Simulation summary

At the r²SCAN on HSE06 geometries level, a Hᵢ center in zinc-blende carborundum (3C polytype, charge 0, spin 1/2, about Cs symmetry, nucleus: C with 4 Si at 1.89 Å, 6.11 Å from the atom with the most spin, mean of 3 alike) (remark: this charge is never the stable one; the cell is far too small for this state; in a test radical the isotropic part was over 25% off the all-electron value) shows a ¹³C Fermi contact term a of 11.5 MHz and an anisotropic ¹³C HFC A_aniso (A∥ = A_iso + 2A_aniso) of 0.02 MHz.